Calculated properties

Q: What does HSE06 give for Ti$_{2}$Ag$_{2}$Sc$_{2}$Se$_{7}$S [Cm, #8] (remark: doubtful: it includes the strain energy of another functional's geometry)?
A: The formation energy from the elements is -1.29 eV/atom.